Simulation summary

- cubic Li8 O1 Se3 in Pm-3m: PET-OMAD-S+D3(BJ) (machine-learned potential) (remark: doubtful: the cell and its end members may not have kept one structure) energy of mixing from Li2O and Li2Se in the Fm-3m structure 111.6 meV/atom